| compound | system | functional | remark | thermodynamic transition level ε(+1/-1) relative to the 4H-SiC valence band maximum [eV] | thermodynamic transition level ε(0/-1) relative to the 4H-SiC valence band maximum [eV] |
|---|---|---|---|---|---|
| an O vacancy with added F near the interface of SiO2 on the polar faces of 4H-SiC | 0.9 Å into the amorphous SiO2 from interface 1, the Si face, (0001), of 4H-SiC against SiO2 | TASK | one site in one model; the passivant doesn't stay bonded at the defect; the same calculation in HSE06 missed its lab check | 2.66 | 2.77 |